Simulation summary

| Formula | Symmetry | System | Method | Result |
|---|---|---|---|---|
| MgC<sub>2</sub> | #139 | boron-for-carbon substitution, sublattice concentration 1/16 | LDA | net spin magnetic moment per cell 1 μB; largest on-site spin moment 0.476 μB |
| GeCSi6O16 | P-4 | - | SevenNet-0 (machine-learned potential) | V/N 14.0 Å^3/atom |